Computed values

## gas-phase dissociation ZnMe(OSiMe3)⁻ → Zn(OSiMe3)⁻ + CH3
ωB97M-V//ωB97X-D3(BJ) results
remark: not checked against measurements; the ion is at best metastable
D(0 K): 1.26 eV

## monolayer MoS2, etch step Cl2(g) → Cl (held as an anion, near the surface but with no covalent bond to it) + Cl (on 1 S) (Cl2 breaking its Cl-Cl bond), simulation cell with a 1.40 nm² cross-section parallel to the surface
transition-state theory on rev-vdW-DF2//r2SCAN+rVV10 results
remark: not checked against measurements; a lower path may exist
log10 of the rate per vacant site in s⁻¹ for barrier crossing from the gas phase, 1 Torr and 25 °C: -14.5
log10 of the rate per vacant site in s⁻¹ for barrier crossing from the gas phase, 1 Torr and 250 °C: -7.1
log10 of the rate per vacant site in s⁻¹ for barrier crossing from the gas phase, 1 Torr and 600 °C: -3.1
log10 of the unimolecular rate constant in s⁻¹ at 25 °C, adsorbed state to transition state: -8.7
log10 of the unimolecular rate constant in s⁻¹ at 250 °C, adsorbed state to transition state: 0.3
log10 of the unimolecular rate constant in s⁻¹ at 600 °C, adsorbed state to transition state: 5.0

## gas-phase dissociation CH2FCH=CH2⁻ (in loosely held pieces) → allyl⁻ + F, parent molecule: 3-fluoropropene, allyl: allyl radical
ωB97M-V//ωB97X-D3(BJ) results
remark: not checked against measurements; the ion is at best metastable
D(0 K): 3.44 eV

## asymmetric 46.8° grain boundary (1 -12 8)/(14 -3 2) (Σ19) in fcc Ir
PBEsol with spin–orbit coupling + Landauer transport results
remark: the same calculation in r2SCAN missed its lab check
resistance–area product (RA): 0.542 fΩ m²
mean probability of electron backscattering into the (1 -12 8) grain for incidence from that grain: 51.2 %
mean probability of electron backscattering into the (14 -3 2) grain for incidence from that grain: 51.4 %
area-normalised Landauer conductance, G/A: 0.9469 ×10¹⁵ S/m²

## the first transition state in the aqueous cleavage of the Sb-O bond of Sb(OH)2-OSb(OH)2 (a cluster model of the native oxide of a III-V compound of Sb) by acid hydrolysis with H3O⁺, 3 further explicit waters, etchant at 1 mol/L, associative path; at this point: Sb-O forms
B3LYP-D4/C-PCM results
length of the Sb–O bond to the leaving group: 2.007 Å
unsigned wavenumber of the imaginary mode: 102 1/cm
internuclear distance of the nascent Sb–O bond: 3.267 Å
angle of the bond being formed to the leaving-group bond: 86 deg

## bare W(110), ordered monolayer of the thiol C7H8S (R-SH → RS* + ½ H2, R = benzyl)
r2SCAN+rVV10 on rev-vdW-DF2 geometries results
remark: this kind of calculation missed its lab check
grafting density σ with minimum energy per molecule (σ = 3.54, 4.04 or 4.72): 3.54 molecules/nm²

## the gas-phase reaction HfEtCl3 → HfCl3 + Et
ωB97M-V//PBE0-D3(BJ) results
remark: not checked against measurements
enthalpy of bond dissociation at 298 K: 303.2 kJ/mol
reaction Gibbs energy, Δ<sub>r</sub>G, at T = 298 K and p = 1 bar: 252 kJ/mol
reaction Gibbs energy, Δ<sub>r</sub>G, at T = 500 K and p = 1 bar: 216 kJ/mol
reaction Gibbs energy, Δ<sub>r</sub>G, at T = 700 K and p = 1 bar: 180 kJ/mol

## single water molecule incorporated molecularly or as two hydroxyl groups in amorphous InGaZnO<sub>4</sub> with a low density of 5.53 g cm⁻³, charge 0, as two hydroxyls, with O bonded to In at 2.11 Å, In at 2.16 Å, and O bonded to Ga at 1.89 Å, Zn at 2.02 Å
r²SCAN results
remark: a learned potential made the glass
highest harmonic frequency from a partial Hessian of the defect atoms only: 3577 1/cm
mean Bader atomic charge Q<sub>B</sub> of the specified O atoms: -1.27 e

## gaseous CoCp(CO)(NH3), name: ammine(carbonyl)(cyclopentadienyl)cobalt
ωB97M-V//ωB97X-D3(BJ) results
remark: not checked against measurements; a ground state's spin is unsure; spin-contaminated
AEA to a weakly bound anionic complex of fragments: 0.54 eV

## layered hexagonal AlN (layers constrained to be planar) with 16.7% of the cations replaced by La atoms that fill adjacent basal planes one after another, variable-cell relaxation to zero stress, Al<sub>40</sub>La<sub>8</sub>N<sub>48</sub> supercell
r2SCAN+rVV10 results
remark: not checked against measurements
ΔE vs. wurtzite (B4): 388.8 meV per formula unit

## OH-covered Cu<sub>2</sub>O(100) (5.6 bridging OH per nm²), a model for native Cu oxide, reaction Hf(NMe2)4 → Hf(NMe2)3* + NMe2* (Hf(NMe2)4 = tetrakis(dimethylamido)hafnium) at a full inhibitor layer of acetylacetone (enol) (bound by Hacac + OH* → C5H7O2* + H2O; 2.8 per nm²), cell footprint 1.43 nm²
optB88-vdW//r2SCAN+rVV10 results
remark: not checked against measurements; in the adsorbed product the ligand only bridges to the surface
ΔE, separated reactants → adsorbed products: 1.78 eV

## clean Si(001) 2×1, reaction P2(g) → P2* (adsorption of a growth species), cell cross-section 2.36 nm² parallel to the surface
rev-vdW-DF2//r2SCAN+rVV10 results
remark: not checked against measurements
reaction energy for adsorption (negative if exothermic): -3.37 eV

## 5-layer stack of WSe2 in AbA BaB AcA CaC AcA stacking, site letters run upward through the stack, cations lowercase and anions uppercase
rev-vdW-DF2 with spin-orbit coupling results
remark: not checked against measurements
average electrostatic potential at the atoms of layer 2 relative to those of layer 1 (layers numbered from the bottom): 8.8 mV
average electrostatic potential at the atoms of layer 3 relative to those of layer 2 (layers numbered from the bottom): -50.9 mV
average electrostatic potential at the atoms of layer 4 relative to those of layer 3 (layers numbered from the bottom): -1.4 mV
average electrostatic potential at the atoms of layer 5 relative to those of layer 4 (layers numbered from the bottom): -9.3 mV

## In-Ga-Zn oxide (amorphous, 1:3:2 metal atomic ratio), O atom (neighbours Ga at 1.86 Å (which has 4 O), Ga at 1.91 Å (4 O), Zn at 1.98 Å (4 O), Ga at 2.29 Å (6 O); 3.93 Å from the defect) at interstitial H (charge -1; as H on metal; nearest metals In at 1.7 Å, Zn at 1.9 Å, Ga at 2.3 Å, Ga at 2.9 Å and In at 3.3 Å)
HSE06 ΔSCF on r2SCAN geometries results
remark: not checked against measurements; a learned potential made the glass; usually not the lowest form at this charge; without the cell's charged background, about 0.2 eV higher per unit of positive charge
O 1s BE shift vs. mean O BE of the defect-free film: 0.06 eV

## H interstitial in amorphous In-Ga-Zn-O (In:Ga:Zn = 3:1:2), 168-atom supercell, sample 5
HISS + transition-state theory with r2SCAN prefactors results
remark: a learned potential made the glass; the activation energy is too high, to judge by measurements
E<sub>a</sub>(D) of the defect (q = +1, 100–400 °C): 1.19 eV
common logarithm of the pre-exponential diffusion constant D₀ in cm² s⁻¹, charge state +1, 100 to 400 °C: -1.4

## non-crystalline In-Ga oxide of metal composition In:Ga = 1:1, In atom (neighbours O at 2.03, 2.08, 2.09, 2.20 and 2.30 Å; nearest metal Ga at 3.22 Å; 5.12 Å from the defect) at an O vacancy (charge +1; the missing O was bonded to 3 Ga; nearest metals Ga at 1.8 Å, Ga at 2.0 Å, Ga at 2.5 Å, In at 3.4 Å and Ga at 3.9 Å)
r²SCAN results
remark: a learned potential made the glass; it may ionize in a larger cell; this form is never the stable one in HSE06
s-like net spin within the atom's PAW radius: 0.009 electrons
p-projected spin density integrated over the atomic PAW sphere: 0.003 electrons
d-projected spin population within the atomic PAW sphere: 0.001 electrons

## rutile-type TiO<sub>2</sub>, (100) film strained 50% of the way to the lattice of MoO2, space group Pnnm, the ideal rutile cell's axes
PBEsol on r2SCAN+rVV10 geometries results
remark: this method missed its lab check
ε<sub>∞</sub> along a: 7.04
optical dielectric constant along the b axis: 7.26
optical permittivity ε<sub>∞</sub> along c: 8.83

## a-SiO<sub>2</sub> (4.1 OH/nm²), reaction O-H* + Hf(OtBu)4 → O-Hf(OtBu)3* + tBuOH (Hf(OtBu)4 = tetrakis(tert-butoxo)hafnium) at a full inhibitor layer of acetic acid (bound by AcOH + OH* → C2H3O2* + H2O; 3.4 per nm²), 1.45 nm² surface unit cell, gas-phase pressure of 10 Pa
transition-state theory on ωB97M-V//r2SCAN+rVV10 results
remark: not checked against measurements; an unconfirmed saddle; one patch of a glass that a learned potential made; the slab has a lower form; with estimated vibrations
Arrhenius activation energy E<sub>a</sub> with the adsorbed state as initial state, T = 250 °C: 0.71 eV
base-10 logarithm of the unimolecular rate constant from the adsorbed state in s⁻¹ at 250 °C: 6.2
log10(k_−1/s⁻¹) for the reverse step at 250 °C: 11.6
log10 of the probability of reaction per gas-surface collision at 250 °C: -4.1

## an isolated pair of neutral Li and Fe atoms, lowest electronic state found, head-on collision, by centre-of-mass energy
scalar-relativistic LDA results
remark: not checked against measurements
distance of closest approach r<sub>0</sub> at E = 1 eV: 1.418 Å
distance of closest approach r<sub>0</sub> at E = 3 eV: 1.251 Å
distance of closest approach r<sub>0</sub> at E = 10 eV: 1.025 Å
distance of closest approach r<sub>0</sub> at E = 30 eV: 0.823 Å
distance of closest approach r<sub>0</sub> at E = 100 eV: 0.604 Å
distance of closest approach r<sub>0</sub> at E = 300 eV: 0.4149 Å

## a free-standing (011) film of 8 cation layers cut from polar orthorhombic (Pca21) ZrO2, polar axis c, with 3 × (O added as a peroxide) on each face per 38 Å² cell
PBEsol on r2SCAN+rVV10 geometries results
remark: not checked against measurements; includes the effect of the field from its faces' net charge; rough, as the bare film leaves this phase
energy to add oxygen from O<sub>2</sub> to the adsorbate-free film as peroxide, per added atom (negative if downhill): 0.603 eV

## the gas-phase dissociative ionization e⁻ + CF2ClBr → CF2Br + Cl⁺ + 2 e⁻
ωB97M-V//ωB97X-D3(BJ) results
reaction threshold energy from thermochemistry at 0 K: 16.47 eV

## the reactant complex of the gas-phase reaction MoO2Br2 + Si(CH3)(OSiH3)3 → MoO(OSi(OSiH3)3)(CH3)Br2, singlet; second reactant: a molecular model of a methyl; surface modeled: a low-k organosilicate
ωB97M-V//ωB97X-D3(BJ) results
remark: not checked against measurements
relative enthalpy at 298 K (vs. separated reactants): -35.2 kJ/mol

## HCl* on Rh(111)
detailed balance with unit sticking on rev-vdW-DF2 results
remark: this method missed its lab check on binding energies
log10 k<sub>des</sub> (s⁻¹) at 200 °C: 10.6
log10 k<sub>des</sub> (s⁻¹) at 300 °C: 11.1
log10 k<sub>des</sub> (s⁻¹) at 400 °C: 11.4

## β-Si3N4(0001) with 6.0 NH2 and 6.0 NH per nm², etch step (*N)2SiF2 + FNO(g) → (*N)SiF3 + *N(NO) (FNO breaking the Si-N back bond; once the site has reacted with 1 HF; the site also has a dative bond to *NH2), 1.50 nm² cell
RPBE//r2SCAN+rVV10 results
remark: not checked against measurements
adsorption energy before reaction (negative if bound): -0.03 eV
reaction energy from the separated reactants to the product: 0.73 eV